Q: What does r2SCAN+rVV10 give for 2L-LuSe3?
A: The normal stiffness is 64.7 GPa/nm, the interfacial shear stiffness is 15.1 GPa/nm and the interlayer gap d_gap (nucleus to nucleus) is 3.53 angstrom.

Task: estimate the r2SCAN+rVV10 result for 2L-GeAsSe (remark: this method failed a lab check: normal stiffness).
Answer: normal stiffness 44.5 GPa/nm

Task: estimate the r2SCAN+rVV10 result for bilayer CdC4N2H4Cl2 (remark: this method failed a lab check: normal stiffness).
Answer: normal stiffness 60.2 GPa/nm

Task: estimate the r2SCAN+rVV10 result for 2L-ScAgP2S6.
Answer: normal stiffness 41.0 GPa/nm, interfacial shear stiffness 14.5 GPa/nm and interlayer gap d_gap (nucleus to nucleus) 3.14 angstrom

Task: estimate the r2SCAN+rVV10 result for 2L-PbBi2Te2S2.
Answer: normal stiffness 32.0 GPa/nm, interfacial shear stiffness 13.5 GPa/nm and interlayer gap d_gap (nucleus to nucleus) 3.17 angstrom

Task: estimate the r2SCAN+rVV10 result for 2L-SbS2.
Answer: normal stiffness 53.5 GPa/nm, interfacial shear stiffness 12.3 GPa/nm and interlayer gap d_gap (nucleus to nucleus) 2.12 angstrom

Q: What does r2SCAN+rVV10 give for 2L-TaNi2Te3?
A: The normal stiffness is 54.7 GPa/nm, the interfacial shear stiffness is 15.3 GPa/nm and the interlayer gap d_gap (nucleus to nucleus) is 3.13 angstrom.

Task: estimate the r2SCAN+rVV10 result for bilayer SnSeS.
Answer: normal stiffness 43.5 GPa/nm, interfacial shear stiffness 15.7 GPa/nm and interlayer gap d_gap (nucleus to nucleus) 3.07 angstrom

Q: What does r2SCAN+rVV10 give for 2L-CuC6N6H4O2 (remark: this method failed a lab check: normal stiffness)?
A: The normal stiffness is 70.7 GPa/nm.

Q: What does r2SCAN+rVV10 give for 2L-AuBr (remark: this method failed a lab check: normal stiffness)?
A: The normal stiffness is 37.3 GPa/nm.

Task: estimate the r2SCAN+rVV10 result for bilayer Li2WS4.
Answer: normal stiffness 31.0 GPa/nm, interfacial shear stiffness 7.52 GPa/nm and interlayer gap d_gap (nucleus to nucleus) 2.78 angstrom

Q: What does r2SCAN+rVV10 give for 2L-SiH (remark: this method failed a lab check: normal stiffness)?
A: The normal stiffness is 22.6 GPa/nm.